With r2SCAN+rVV10, we obtain for tribarium silicate [I4/mcm] (face: (0 0 1)) a share of the equilibrium shape on {001} of 0.0 %.
Calculations on Ni(HCO₃)₂ [P2₁/c] with r2SCAN+U yield a volume of 9.1 Å³/atom.
With r2SCAN, we obtain for MgAu₂ [I4/mmm] a density of 13.17 g/cm³, an energy above competing phases of 8 meV/atom, a cohesive energy of 3.32 eV/atom and a states at Fermi level of 0.29 per eV per atom.
Calculations on Ba₄Sb₂S [I-42d] with r2SCAN+rVV10 yield a volume of 38.1 Å³/atom.
Calculations on a (210) slab of NdThCN [P4/nmm] with r2SCAN yield a surface energy of 1.12 J/m2.
Calculations on FeCoAs [F-43m] with r2SCAN yield a volume of 13.8 Å³/atom.
Calculations on Ta₃W₂Sn [P4/nmm] with r2SCAN+rVV10 yield a net magnetic moment of 0.00 μB/atom.
Calculations on orpiment (arsenic trisulfide) with HSE06 yield a computed least direct gap of 2.94 eV. When As2S3 (phase not stated) is measured, the smallest direct gap is 2.9 eV (single crystal, optical absorption and reflectivity).
With r2SCAN+rVV10, we obtain for Cs₂ZnTe₂ [P-4m2] a shear modulus of 11 GPa and a Young's modulus of 27 GPa.
Calculations on Pt₄Bi₃Sb₅ [P1] with r2SCAN yield a formation energy of -0.42 eV/atom.
With PBEsol, we obtain for SnGeO₃ [R-3] a formation energy of -1.60 eV/atom.
With the study of adsorption in HSE06 (starting from r2SCAN+rVV10's structures), we obtain for a (001) slab of Cs₅RbPtTe₂ [Pnma] an adsorption energy of H by HSE06 of -0.16 eV.
Calculations on a (010) slab of RbCuThSeS₂ [Cmcm] with r2SCAN yield a surface energy of 0.29 J/m2.
With r2SCAN, we obtain for the (221) surface of LiRhAl2 [Cmme] a surface energy of 1.30 J/m2.
Calculations on Na₃SrNb₄O₁₂ [P4₂mc] with r2SCAN yield a shear modulus of 95 GPa and a Young's modulus of 232 GPa.
With r2SCAN, we obtain for Ba2SrH4Cl2 [I4/mmm] a shear modulus of 22 GPa and a Young's modulus of 56 GPa.
With r2SCAN, we obtain for NiIr2Sn3 [Cmmm] a volume of 19.0 Å³/atom.
Calculations on InAlSbAs [R3m] with r2SCAN+rVV10 yield a net magnetic moment of 0.00 μB/atom.
Calculations on MgReCN [P6₃mc] with r2SCAN+rVV10 yield a density of 10.00 g/cm³, an energy above competing phases of 182 meV/atom and a cohesive energy of 5.93 eV/atom.
With r2SCAN, we obtain for Mg₃HfTi₅O₃N₆ [C2/m] a shear modulus of 172 GPa and a Young's modulus of 414 GPa.
Calculations on Cr₂NbO₃ [P4/mmm] with r2SCAN yield a volume of 10.9 Å³/atom.
With HSE06, we obtain for LiCa7Cu8O16 [Cm] a computed band gap of 0.34 eV.
Calculations on La3InO6 [Cmc21] with r2SCAN+rVV10 yield a density-of-states mass of the electrons of 0.57 mₑ, a density-of-states mass of the holes of 8.01 mₑ, an electrons' least distance to the next band, among the states near their edge of 1.26 eV, an electron mass in the lightest direction of 0.54 mₑ, an electron mass in the heaviest direction of 0.63 mₑ and a distance from the electrons' edge to the other spin's of 0.00 eV.
With HSE06, we obtain for Pb₁₅RhS₃₂ [C2] a computed band gap of 0.49 eV.